Compound, System, Functional, Remark, Result
aqueous-phase Si–H bond scission in SiH3-H by water (aided by NH3), "3 additional explicit H₂O, etchant at 1 mol L⁻¹, associative reaction path", LC-ωPBE-D3(BJ)/SMD//B3LYP-D4, "this method missed its lab check; rough, as its top isn't a saddle", Gibbs free energy barrier at 25 °C (largest rise from the reactants or any preceding minimum) 94.3 kJ/mol; log10 of the Eyring rate constant per bond (s⁻¹) at 25 °C and 1 M etchant -3.7
the aqueous oxidation of the Ge-Si bond of GeH2(OH)-SiH3 (a cluster model of SiGe) by peracetic acid with HF, "3 further explicit waters, etchant at 1 mol/L, its parts already together, multistep oxidation", r2SCAN-D4/SMD//B3LYP-D4, this method missed its lab check; ωB97M-V's barriers for Ge and SiGe are far above those from measured etch rates, Gibbs free energy barrier at 25 °C (largest rise from the reactants or any preceding minimum) 82.4 kJ/mol; common logarithm of the transition-state theory (TST) rate per bond per second with 1 molar pre-associated etchant at 25 °C -1.6
the aqueous cleavage of the Si-N bond of Si(OH)2F-NHSiH3 (a cluster model of silicon nitride) by H3PO4 with H3O⁺, "3 further explicit waters, etchant at 1 mol/L, its parts already together, associative path", PBE0-D3(BJ)/SMD//B3LYP-D4, this method missed its lab check; ωB97M-V's Si-N barriers are far below those from measured etch rates, Gibbs free energy barrier at 25 °C (largest rise from the reactants or any preceding minimum) 28.2 kJ/mol; common logarithm of the transition-state theory (TST) rate per bond per second with 1 molar pre-associated etchant at 25 °C 7.9
reaction of F⁻(aq) with the low-k SiOCH model cluster Si(OH)3-CH3 that breaks the Si–C bond, "4 additional explicit H₂O, etchant at 1 mol L⁻¹, associative reaction path", ωB97M-V/SMD//B3LYP-D4, this method missed its lab check, "Gibbs free energy barrier at 25 °C (largest rise from the reactants or any preceding minimum) 159.3 kJ/mol; log10 of the Eyring rate constant per bond (s⁻¹) at 25 °C and 1 M etchant -15.1; log_10 of the second-order transition-state theory rate constant per bond in M⁻¹ s⁻¹ (25 °C, dilute limit) -15.1"
aqueous cleavage of the Si-O bond of the silicon oxynitride cluster model Si(NH2)2(OH)-OSiH3 by HF2⁻ with NH4⁺, "3 extra explicit H2O, [preassociated etchant] = 1 M, associative mechanism", ωB97M-V/SMD//B3LYP-D4, "this method missed its lab check; probably overstates the barrier, as another protonated group would leave first", Gibbs free energy barrier at 25 °C (largest rise from the reactants or any preceding minimum) 89.1 kJ/mol; common logarithm of the transition-state theory (TST) rate per bond per second with 1 molar pre-associated etchant at 25 °C -2.8
F⁻-induced Si–Si bond scission in the silicon model cluster Si(SiH3)F2–SiH3 in water, "with 1 more explicit water and 1 M etchant, adduct-forming associative path", ωB97M-V/C-PCM//B3LYP-D4, "this method missed its lab check; rough, as its top isn't a saddle; with so few waters the barrier may be far off", Gibbs free energy barrier at 25 °C (largest rise from the reactants or any preceding minimum) 61.2 kJ/mol; log10 of the Eyring rate constant per bond (s⁻¹) at 25 °C and 1 M etchant 2.1
"aqueous Ga(OH)2(H2O)-AsH2 + HF reaction (Ga–As cleavage, GaAs cluster model)", "2 additional explicit water molecules, 1 M etchant, pathway in which the metal first binds the incoming group", ωB97M-V/SMD//B3LYP-D4, "this method missed its lab check; the metal has fewer neighbors than in many solids, so may react far more easily than its film; the metal may hold too few waters; ωB97M-V's barriers on metals are below measured ones", Gibbs free energy barrier at 25 °C (largest rise from the reactants or any preceding minimum) 79.0 kJ/mol; log10 of the Eyring rate constant per bond (s⁻¹) at 25 °C and 1 M etchant -1.0
"aqueous SiF3-OSiH3 + F⁻ reaction (Si–O cleavage, SiO2 cluster model)", "1 extra explicit water, etchant concentration 1 mol dm⁻³, secondary associative pathway (the lowest path found is another)", PBE0-D3(BJ)/SMD//B3LYP-D4, "this method missed its lab check; rough, as a constrained structure stands in for a saddle; with so few waters the barrier may be far off", Gibbs free energy barrier at 25 °C (largest rise from the reactants or any preceding minimum) 77.7 kJ/mol
"aqueous oxidation of the Si-Ge bond of SiH-Ge at a corner of a ten-atom cage cut from silicon and capped with H, as on a (111) face, with Si elsewhere (a cluster model of SiGe) by peracetic acid", "one-step oxidation, [etchant] = 1 M, 3 extra explicit H2O", ωB97M-V/C-PCM//B3LYP-D4, this method missed its lab check; ωB97M-V's barriers for Ge and SiGe are far above those from measured etch rates, Gibbs free energy barrier at 25 °C (largest rise from the reactants or any preceding minimum) 141.7 kJ/mol; log10 of the Eyring rate constant per bond (s⁻¹) at 25 °C and 1 M etchant -12.0
the aqueous oxidation of the Si-H bond of Si-H on the dimer of a nine-atom cage cut from Si(100) and capped with H (a cluster model of silicon) by H2O2 with HCl, "3 further explicit waters, etchant at 1 mol/L, its parts already together, one-step oxidation", LC-ωPBE-D3(BJ)/SMD//B3LYP-D4, this method missed its lab check, Gibbs free energy barrier at 25 °C (largest rise from the reactants or any preceding minimum) 154.8 kJ/mol; common logarithm of the transition-state theory (TST) rate per bond per second with 1 molar pre-associated etchant at 25 °C -14.3
H3PO4-induced Si–C bond scission in Si(OH)2F–CH3 (low-k OSG cluster model) in water, "3 additional explicit H₂O, etchant at 1 mol L⁻¹, associative reaction path", r2SCAN-D4/SMD//B3LYP-D4, this method missed its lab check, Gibbs free energy barrier at 25 °C (largest rise from the reactants or any preceding minimum) 148.3 kJ/mol; log10 of the Eyring rate constant per bond (s⁻¹) at 25 °C and 1 M etchant -13.2
the aqueous cleavage of the Si-O bond of SiF3-OHf(OH)3 (a cluster model of a silicate of Hf) by F⁻, "3 further explicit waters, etchant at 1 mol/L, an alternative to the lowest path found, associative path", ωB97M-V/SMD//B3LYP-D4, "this method missed its lab check; the metal has fewer neighbors than in many solids, so may react far more easily than its film; the metal may hold too few waters; forms with a further bridge, which can be much lower, were left out", Gibbs free energy barrier at 25 °C (largest rise from the reactants or any preceding minimum) 46.0 kJ/mol
the aqueous oxidation of the Si-H bond of Si(OSiH3)2(SiH3)-H (a cluster model of silicon's native oxide) by H2SO5, "3 further explicit waters, etchant at 1 mol/L, its parts already together, multistep oxidation", ωB97M-V/C-PCM//B3LYP-D4, this method missed its lab check, Gibbs free energy barrier at 25 °C (largest rise from the reactants or any preceding minimum) 129.6 kJ/mol; common logarithm of the transition-state theory (TST) rate per bond per second with 1 molar pre-associated etchant at 25 °C -9.9
aqueous cleavage of the Ge-Ge bond of Ge(OGeH3)(GeH3)2-GeH3 (a cluster model of germanium under its native oxide) by water, "competing direct path, no adduct formed, not the lowest path found, 3 extra explicit waters, pure water", LC-ωPBE-D3(BJ)/SMD//B3LYP-D4, this method missed its lab check; ωB97M-V's barriers for Ge and SiGe are far above those from measured etch rates, Gibbs free energy barrier at 25 °C (largest rise from the reactants or any preceding minimum) 158.6 kJ/mol
"aqueous Sn(OH)3-OSn(OH)3 + F⁻ reaction (Sn–O cleavage, SnO2 cluster model)", "microsolvated by 6 additional H2O, etchant at 1 M, associative route (new group binds the metal first), not the lowest identified", ωB97M-V/SMD//B3LYP-D4, "this method missed its lab check; rough, as a constrained structure stands in for a saddle; the metal has fewer neighbors than in many solids, so may react far more easily than its film; the metal may hold too few waters; ωB97M-V's barriers on metals are below measured ones; forms with a further bridge, which can be much lower, were left out", Gibbs free energy barrier at 25 °C (largest rise from the reactants or any preceding minimum) 52.7 kJ/mol
reaction of F⁻(aq) with the low-k SiOCH model cluster Si(CH3)(OH)2-CH3 that breaks the Si–C bond, "3 additional explicit H₂O, etchant at 1 mol L⁻¹, associative reaction path", ωB97M-V/C-PCM//B3LYP-D4, this method missed its lab check, Gibbs free energy barrier at 25 °C (largest rise from the reactants or any preceding minimum) 160.0 kJ/mol; log10 of the Eyring rate constant per bond (s⁻¹) at 25 °C and 1 M etchant -15.2
Ge–H bond cleavage by F⁻ in the germanium cluster model GeH(GeH3)F–H in aqueous solution, "plus 3 explicit H2O, etchant conc. 1 M, proceeding directly with no adduct on a path other than the lowest found", LC-ωPBE-D3(BJ)/SMD//B3LYP-D4, this method missed its lab check; ωB97M-V's barriers for Ge and SiGe are far above those from measured etch rates, Gibbs free energy barrier at 25 °C (largest rise from the reactants or any preceding minimum) 174.4 kJ/mol
"aqueous cleavage of the Si-O bond of Si-OH at a corner of the cube Si8O12, whose other corners bear H (a cluster model of SiO2) by water (helped by H3PO4)", "3 additional explicit H₂O, etchant at 1 mol L⁻¹, associative reaction path", LC-ωPBE-D3(BJ)/SMD//B3LYP-D4, this method missed its lab check, Gibbs free energy barrier at 25 °C (largest rise from the reactants or any preceding minimum) 78.7 kJ/mol; log10 of the Eyring rate constant per bond (s⁻¹) at 25 °C and 1 M etchant -1.0
Si-O bond scission in Si(CH3)(OH)2-OSi(OH)3 (low-k SiCOH cluster model) by aqueous OH⁻ in the presence of N(CH3)4⁺, "3 extra explicit H2O, [preassociated etchant] = 1 M, associative mechanism", r2SCAN-D4/SMD//B3LYP-D4, this method missed its lab check, Gibbs free energy barrier at 25 °C (largest rise from the reactants or any preceding minimum) 74.1 kJ/mol; common logarithm of the transition-state theory (TST) rate per bond per second with 1 molar pre-associated etchant at 25 °C -0.2
"aqueous oxidation of the Ge-Ge bond of Ge(OH)2-Ge on an edge of a ten-atom cage cut from germanium and capped with H, as on a (100) face (a cluster model of germanium) by peracetic acid", "stepwise oxidative pathway, 1 M etchant, 3 added explicit waters", LC-ωPBE-D3(BJ)/SMD//B3LYP-D4, "this method missed its lab check; B3LYP-D4 and ωB97M-V disagree, so the saddle may be misplaced; ωB97M-V's barriers for Ge and SiGe are far above those from measured etch rates", Gibbs free energy barrier at 25 °C (largest rise from the reactants or any preceding minimum) 125.1 kJ/mol; log10 of the Eyring rate constant per bond (s⁻¹) at 25 °C and 1 M etchant -9.1
the aqueous cleavage of the Si-H bond of SiH(CH3)2-H (a cluster model of hydrogen-rich SiC or SiCO) by F⁻, "3 further explicit waters, etchant at 1 mol/L, associative path", r2SCAN-D4/SMD//B3LYP-D4, this method missed its lab check, Gibbs free energy barrier at 25 °C (largest rise from the reactants or any preceding minimum) 86.6 kJ/mol; log10 of the Eyring rate constant per bond (s⁻¹) at 25 °C and 1 M etchant -2.4
the aqueous cleavage of the Sc-N bond of ScF2(H2O)-NHSc(OH)2(H2O) (a cluster model of ScN) by water, "3 further explicit waters, in pure water, hydrolysis", LC-ωPBE-D3(BJ)/SMD//B3LYP-D4, "this method missed its lab check; the metal has fewer neighbors than in many solids, so may react far more easily than its film; the metal may hold too few waters; ωB97M-V's barriers on metals are below measured ones; forms with a further bridge, which can be much lower, were left out", Gibbs free energy barrier at 25 °C (largest rise from the reactants or any preceding minimum) 45.6 kJ/mol; log10 of the pseudo-first-order Eyring rate constant per bond in s⁻¹ at 25 °C in pure water 4.8
"Si-O bond breaking in SiH(CH3)2-OSiH3 by water attack aided by H3PO4 in water, as a cluster model of a silylated oxide or low-k film", "3 additional explicit H₂O, etchant at 1 mol L⁻¹, associative reaction path", LC-ωPBE-D3(BJ)/SMD//B3LYP-D4, this method missed its lab check, Gibbs free energy barrier at 25 °C (largest rise from the reactants or any preceding minimum) 91.5 kJ/mol; log10 of the Eyring rate constant per bond (s⁻¹) at 25 °C and 1 M etchant -3.2
"aqueous Ge(OGeH3)(OH)2-OGeH3 + HF + H3O⁺ reaction (Ge–O cleavage, GeO2 cluster model)", "associative route in 1 M pre-associated etchant with 3 extra explicit solvent waters, an alternative to the lowest-lying route located", r2SCAN-D4/SMD//B3LYP-D4, this method missed its lab check, Gibbs free energy barrier at 25 °C (largest rise from the reactants or any preceding minimum) 25.7 kJ/mol